{"compound": "Ti4TaC4", "space_group": "I4/m", "method": "r2SCAN", "density [g/cm³]": 6.782, "mean distance to the nearest neighbour [Å]": 2.073, "lattice constant a [Å]": 6.917, "lattice constant c [Å]": 4.304, "mean distance from the Ta site to its 4 nearest neighbours [Å]": 2.173}
{"compound": "Hf1 O4 Sn1", "space_group": "#113", "system": "2 + 2 superlattice", "method": "r2SCAN", "density [g/cm³]": 8.126, "mean distance to the nearest neighbour [Å]": 2.065, "lattice constant a [Å]": 4.792, "lattice constant c [Å]": 6.427, "mean distance from Sn to its 6 nearest neighbours [Å]": 2.074, "mean distance from Hf to its 6 nearest neighbours [Å]": 2.079}
{"compound": "SrCa2S3", "space_group": "P-3m1", "method": "r2SCAN", "density [g/cm³]": 2.975, "mean distance to the nearest neighbour [Å]": 2.889, "lattice constant a [Å]": 4.109, "lattice constant c [Å]": 10.07, "mean distance from the S site to its 6 nearest neighbours [Å]": 2.907}
{"compound": "K2 Mg3 P4 Pb1", "space_group": "#21", "method": "r2SCAN", "density [g/cm³]": 3.040, "mean distance to the nearest neighbour [Å]": 2.810, "lattice constant a [Å]": 6.105, "lattice constant b [Å]": 14.13, "lattice constant c [Å]": 6.109, "mean distance from the Pb site to its 4 nearest neighbours [Å]": 2.633}
{"compound": "inverse perovskite La3InO", "system": "+1.5% uniaxial strain along [110]", "method": "r2SCAN", "density [g/cm³]": 6.862, "mean distance to the nearest neighbour [Å]": 2.752, "shortest distance from In to its first shell of neighbours [Å]": 3.580, "longest distance from In to its first shell of neighbours [Å]": 3.650, "mean transverse strain [%]": -0.391}
{"compound": "Pb7 Se8 Sn1", "space_group": "#225", "method": "r2SCAN", "density [g/cm³]": 7.819, "mean distance to the nearest neighbour [Å]": 3.068, "lattice constant a [Å]": 12.32, "mean distance from the Se site to its 6 nearest neighbours [Å]": 3.080}
{"compound": "CdSiAsN", "space_group": "I212121", "method": "PBEsol", "density [g/cm³]": 5.527, "mean distance to the nearest neighbour [Å]": 2.090, "lattice constant a [Å]": 5.159, "lattice constant b [Å]": 5.752, "lattice constant c [Å]": 9.292, "mean distance from As to its 4 nearest neighbours [Å]": 2.445}
{"compound": "Si2 Sn3", "space_group": "#141", "method": "r2SCAN", "density [g/cm³]": 4.795, "mean distance to the nearest neighbour [Å]": 2.593, "lattice constant a [Å]": 4.303, "lattice constant c [Å]": 30.85, "mean distance from the Sn site to its 4 nearest neighbours [Å]": 2.721}
{"compound": "Zn2SSe", "space_group": "I-42d", "method": "r2SCAN", "density [g/cm³]": 4.760, "mean distance to the nearest neighbour [Å]": 2.368, "lattice constant a [Å]": 5.527, "lattice constant c [Å]": 11.04, "mean distance from Zn to its 4 nearest neighbours [Å]": 2.394}
{"compound": "Al1 B2", "space_group": "#191", "method": "r2SCAN", "density [g/cm³]": 3.183, "mean distance to the nearest neighbour [Å]": 1.945, "lattice constant a [Å]": 2.995, "lattice constant c [Å]": 3.263, "mean distance from Al to its 12 nearest neighbours [Å]": 2.377, "measured": "density = 3.19 g/cm³ (hexagonal, X-ray), a = 3.005 Å (hexagonal)"}
{"compound": "Al1 Li1 Y4 Zn2", "space_group": "#166", "method": "r2SCAN", "density [g/cm³]": 4.584, "mean distance to the nearest neighbour [Å]": 3.096, "lattice constant a [Å]": 5.097, "lattice constant c [Å]": 25.13, "mean distance from the Li site to its 14 nearest neighbours [Å]": 3.327}
{"compound": "Ca1 Ge2 Zn1", "space_group": "#166", "method": "r2SCAN", "density [g/cm³]": 4.934, "mean distance to the nearest neighbour [Å]": 2.729, "lattice constant a [Å]": 4.313, "lattice constant c [Å]": 15.71, "mean distance from the Ge site to its 3 nearest neighbours [Å]": 2.600}
{"compound": "O2 Sr1", "space_group": "#33", "method": "r2SCAN", "density [g/cm³]": 4.500, "mean distance to the nearest neighbour [Å]": 1.845, "lattice constant a [Å]": 7.406, "lattice constant b [Å]": 3.755, "lattice constant c [Å]": 6.349, "mean distance from the Sr site to its 8 nearest neighbours [Å]": 2.560, "measured": "O2 Sr1 (I4/mmm): density = 4.78 g/cm³"}
{"compound": "C2 Si2 Ti3 V1", "space_group": "#156", "method": "r2SCAN", "density [g/cm³]": 4.599, "mean distance to the nearest neighbour [Å]": 2.220, "lattice constant a [Å]": 3.010, "lattice constant c [Å]": 12.64, "mean distance from the Si site to its 12 nearest neighbours [Å]": 2.829}
{"compound": "Ba1 Ca2 O3", "space_group": "#71", "method": "HSE06", "density [g/cm³]": 4.505, "mean distance to the nearest neighbour [Å]": 2.410, "lattice constant a [Å]": 3.526, "lattice constant b [Å]": 5.131, "lattice constant c [Å]": 10.82, "mean distance from the Ca site to its 6 nearest neighbours [Å]": 2.487}
{"compound": "N2 Ru1 W1", "space_group": "#156", "method": "PBEsol", "density [g/cm³]": 11.65, "mean distance to the nearest neighbour [Å]": 2.004, "lattice constant a [Å]": 2.837, "lattice constant c [Å]": 6.398, "mean distance from the Ru site to its 4 nearest neighbours [Å]": 1.991}
{"compound": "Ge2 O8 Ti1 Zr1", "space_group": "#71", "method": "r2SCAN", "density [g/cm³]": 5.430, "mean distance to the nearest neighbour [Å]": 1.924, "lattice constant a [Å]": 5.954, "lattice constant b [Å]": 6.444, "lattice constant c [Å]": 6.573, "mean distance from Ti to its 6 nearest neighbours [Å]": 1.969}
{"compound": "Sb2 Ta3", "space_group": "#166", "method": "r2SCAN", "density [g/cm³]": 12.34, "mean distance to the nearest neighbour [Å]": 2.865, "lattice constant a [Å]": 5.831, "lattice constant c [Å]": 21.56, "mean distance from the Ta site to its 11 nearest neighbours [Å]": 2.932}
{"compound": "S1 Sc1 Se1 Y1", "space_group": "#8", "method": "r2SCAN", "density [g/cm³]": 4.850, "mean distance to the nearest neighbour [Å]": 2.663, "lattice constant a [Å]": 6.593, "lattice constant b [Å]": 11.43, "lattice constant c [Å]": 7.029, "β of the conventional cell [°]": 108.3}
{"compound": "C4 Hf2 Nb1 Ti1", "space_group": "#25", "method": "r2SCAN", "density [g/cm³]": 9.771, "mean distance to the nearest neighbour [Å]": 2.236, "lattice constant a [Å]": 3.198, "lattice constant b [Å]": 4.529, "lattice constant c [Å]": 6.403, "mean distance from the Hf site to its 6 nearest neighbours [Å]": 2.285}
{"compound": "Nb1 W5", "space_group": "#164", "method": "r2SCAN", "density [g/cm³]": 17.30, "mean distance to the nearest neighbour [Å]": 2.751, "lattice constant a [Å]": 4.508, "lattice constant c [Å]": 5.520, "mean distance from the Nb site to its 8 nearest neighbours [Å]": 2.763}
{"compound": "Au1 Ba1 F6 K1", "space_group": "#5", "method": "r2SCAN", "density [g/cm³]": 4.690, "mean distance to the nearest neighbour [Å]": 2.241, "lattice constant a [Å]": 7.570, "lattice constant b [Å]": 6.325, "lattice constant c [Å]": 8.139, "β of the conventional cell [°]": 117.7}
{"compound": "SbInSe2", "space_group": "R-3m", "method": "PBEsol", "density [g/cm³]": 6.268, "mean distance to the nearest neighbour [Å]": 2.938, "lattice constant a [Å]": 4.162, "lattice constant c [Å]": 20.90, "mean distance from the Sb site to its 6 nearest neighbours [Å]": 2.907}
{"compound": "Li2GeF6", "space_group": "P-31m", "method": "r2SCAN", "density [g/cm³]": 3.845, "mean distance to the nearest neighbour [Å]": 1.853, "lattice constant a [Å]": 4.796, "lattice constant c [Å]": 4.348, "mean distance from the Ge site to its 6 nearest neighbours [Å]": 1.808}
{"compound": "Cd4 O8 Si1 Sn1", "space_group": "#10", "method": "HSE06", "density [g/cm³]": 7.297, "mean distance to the nearest neighbour [Å]": 2.029, "lattice constant a [Å]": 5.517, "lattice constant b [Å]": 3.065, "lattice constant c [Å]": 9.756, "β of the conventional cell [°]": 92.33}
{"compound": "CsAlSe2", "space_group": "Ama2", "method": "r2SCAN", "density [g/cm³]": 3.401, "mean distance to the nearest neighbour [Å]": 2.707, "lattice constant a [Å]": 6.124, "lattice constant b [Å]": 13.13, "lattice constant c [Å]": 7.721, "mean distance from the Se site to its 2 nearest neighbours [Å]": 2.395}
{"compound": "Ag3 Au1 Ca2 In2", "space_group": "#115", "method": "r2SCAN", "density [g/cm³]": 8.059, "mean distance to the nearest neighbour [Å]": 3.013, "lattice constant a [Å]": 4.940, "lattice constant c [Å]": 7.010, "mean distance from Ag to its 8 nearest neighbours [Å]": 3.031, "mean distance from Au to its 8 nearest neighbours [Å]": 3.022}
{"compound": "Cu1 W1", "space_group": "#123", "method": "r2SCAN", "density [g/cm³]": 14.95, "mean distance to the nearest neighbour [Å]": 2.633, "lattice constant a [Å]": 2.633, "lattice constant c [Å]": 3.963, "mean distance from the Cu site to its 12 nearest neighbours [Å]": 2.690}
{"compound": "MgHfCu4Zn2", "space_group": "P4/mmm", "method": "r2SCAN", "density [g/cm³]": 8.678, "mean distance to the nearest neighbour [Å]": 2.626, "lattice constant a [Å]": 4.309, "lattice constant c [Å]": 6.056, "mean distance from the Cu site to its 8 nearest neighbours [Å]": 2.633}
{"compound": "Cs1 F6 Fe1", "space_group": "#166", "method": "HSE06", "density [g/cm³]": 3.429, "mean distance to the nearest neighbour [Å]": 1.924, "lattice constant a [Å]": 7.961, "lattice constant c [Å]": 8.012, "mean distance from the Cs site to its 12 nearest neighbours [Å]": 3.253}
{"compound": "Bi1 S6 Sb1 Y2", "space_group": "#6", "method": "r2SCAN", "density [g/cm³]": 4.887, "mean distance to the nearest neighbour [Å]": 2.651, "lattice constant a [Å]": 7.549, "lattice constant b [Å]": 4.061, "lattice constant c [Å]": 7.783, "β of the conventional cell [°]": 93.34}
{"compound": "Ge1 Nb1 Pd1", "space_group": "#187", "method": "r2SCAN", "density [g/cm³]": 9.527, "mean distance to the nearest neighbour [Å]": 2.630, "lattice constant a [Å]": 4.327, "lattice constant c [Å]": 2.923, "mean distance from the Nb site to its 14 nearest neighbours [Å]": 2.899}